Simulation summary

- (111)-oriented cubic thorium dioxide surface: r2SCAN+rVV10 ionization energy 6.21 eV
- orthorhombic praseodymium gallate (PrGaO3) (space group Pnma, No. 62), (121) slab: r2SCAN (remark: 4f levels left out) ionization energy 6.56 eV
- (001)-oriented tetragonal Mn2BaP2 surface (space group I4/mmm, No. 139): r2SCAN ionization energy 1.17 eV
- (102)-oriented tetragonal BeZn3O4 surface (space group I-42m, No. 121): r2SCAN ionization energy 6.34 eV
- (001)-oriented monoclinic InCsS2 surface (space group C2/c, No. 15): r2SCAN ionization energy 5.38 eV
- hexagonal sodium diselenide (Na2Se2) (space group P63/mmc, No. 194), (10-10) slab: r2SCAN ionization energy 3.60 eV
- (010)-oriented monoclinic Al3InN4 surface (space group Cm, No. 8): r2SCAN ionization energy 5.59 eV
- (210)-oriented orthorhombic SrLiSb surface (space group Pnma, No. 62): r2SCAN ionization energy 4.00 eV
- CaAuP (space group P63/mmc), (11-24) surface: r2SCAN ionization energy 3.68 eV
- Rb3CuO2 (space group P41212), (102) surface: r2SCAN ionization energy 1.65 eV
- (30-1)-oriented monoclinic Mg2Ge2As3P surface (space group C2, No. 5): r2SCAN ionization energy 5.31 eV
- (110)-oriented chalcopyrite magnesium silicon arsenide surface (space group I-42d, No. 122): r2SCAN ionization energy 5.47 eV
- (010)-oriented orthorhombic AlInSeS2 surface (space group Cmc21, No. 36): r2SCAN ionization energy 6.91 eV
- monoclinic lanthanum magnesium titanate (La2MgTiO6) (space group P21/c, No. 14), (010) slab: r2SCAN+rVV10 ionization energy 6.05 eV
- (100)-oriented orthorhombic Sn2Ca3O7 surface (space group Cmc21, No. 36): r2SCAN+rVV10 ionization energy 4.93 eV
- orthorhombic zinc chromate (ZnCrO4) (space group Cmcm, No. 63), (011) slab, ISPIN = 1: r2SCAN+rVV10 ionization energy 7.95 eV
- (001)-oriented monoclinic Ca2O2F2 surface (space group C2/m, No. 12): r2SCAN ionization energy 5.50 eV
- (11-20)-oriented CuPt-ordered In2SbAs surface: r2SCAN+rVV10 ionization energy 4.86 eV
- (11-20)-oriented trigonal Zn7CaO8 surface (space group P3m1, No. 156): r2SCAN ionization energy 5.55 eV
- (01-12)-oriented delafossite copper aluminum oxide surface (space group R-3m, No. 166): r2SCAN ionization energy 4.76 eV
- (110)-oriented orthorhombic Ba2GeTe4 surface (space group Ama2, No. 40): r2SCAN ionization energy 5.44 eV
- (111)-oriented antifluorite rubidium oxide surface (space group Fm-3m, No. 225): r2SCAN+rVV10 ionization energy 1.78 eV
- K4ZnBi2 (space group R-3m), (0001) surface: r2SCAN+rVV10 ionization energy 2.75 eV
- (10-10)-oriented trigonal Sr2K2Si2O7 surface (space group P-31m, No. 162): r2SCAN ionization energy 3.56 eV